A Ga atom (bonded to 5 O; 2.73 Å from the defect) at an O vacancy (charge +2; the missing O was bonded to 3 In and 1 Ga; nearest metals In at 2.4 Å, In at 2.6 Å, Ga at 2.7 Å, In at 3.0 Å and Zn at 3.6 Å) in amorphous InGaZnO4 of low density (4.75 g/cm³) was studied in HSE06 on r2SCAN geometries (remark: such values missed their lab check; a learned potential made the glass; the structure isn't a minimum in HSE06; includes a lasting rearrangement of the glass), where its ⁷¹Ga quadrupole coupling constant (C_Q) equals -21.9 MHz.